Formula  Symmetry  Theory  Result
CaPdCd  Pnma  r²SCAN  volume-specific absorption cross-section σ_abs/V of a small sphere in H₂O (400–700 nm) 28 μm²/μm³; volume-specific absorption cross-section σ_abs/V of a small sphere in H₂O (700–1350 nm) 5.6 μm²/μm³
Li2Ag2TiS4  I-42m  r²SCAN  splitting of the top two valence bands 0.55 eV
ZnBeTe2  I-42d  r²SCAN+rVV10  B/G ratio 1.72; longitudinal wave speed cL 4.29 km s⁻¹; sound velocity vT (shear mode) 2.46 km s⁻¹; average acoustic velocity 2.73 km s⁻¹; ΘD 278 K; minimum lattice contribution to the thermal conductivity 0.60 W m⁻¹ K⁻¹
SrAu4Bi  F-43m  r²SCAN  color coordinate L* 79; redness (a*) -4; colour coordinate b* -1; CIELAB chroma C* 4